Within LAK, Cu₅Sn (R32) is found to have a density of states within about 0.4 eV of the Fermi level of 0.275 states/eV per atom.

ZrTl₃Cd₃ (R3m) (2 + 2 superlattice) was studied in r²SCAN, where its density of states within about 0.4 eV of the Fermi level equals 0.397 states/eV per atom.